- Rb2ZrClI3Br2 (space group Cm): DFT-PBEsol (remark: doubtful) hole effective mass (harmonic mean over directions) 0.933 m₀